Simulation summary

MnFeF5 (manganese iron fluoride) (C2221, #20) / r²SCAN+U / enthalpy of formation -2.77 eV/atom
TiTl2O2F2 (I4/mmm, #139) / HSE06 / enthalpy of formation -2.32 eV/atom
RbAuS2 (rubidium gold sulfide) (P4/mbm, #127) / r2SCAN / enthalpy of formation -0.71 eV/atom
beta-AlCaNaF6 / PBE0 / enthalpy of formation -3.71 eV/atom
CrWCl6 (chromium tungsten chloride) (P2/m, #10) / r²SCAN+U / enthalpy of formation -1.19 eV/atom
Hg7O6Cl2 (P-1, #2) / r²SCAN+D4 / enthalpy of formation -0.49 eV/atom
BiNBr3 (F222) / r2SCAN / enthalpy of formation -0.66 eV/atom
EuCdSn intermetallic (P63mc, #186) / r2SCAN / enthalpy of formation -0.65 eV/atom
ScTiSi2 (scandium titanium silicide) (Pmn21, #31) / r2SCAN / enthalpy of formation -0.79 eV/atom
Mo2PtB2 (molybdenum platinum boride) (Immm, #71) / PBE / enthalpy of formation -0.36 eV/atom
LuOTe (I4/mmm, #139) / PBE / enthalpy of formation -2.26 eV/atom
CdSnBi intermetallic (C2/m, #12) / r2SCAN / enthalpy of formation 0.05 eV/atom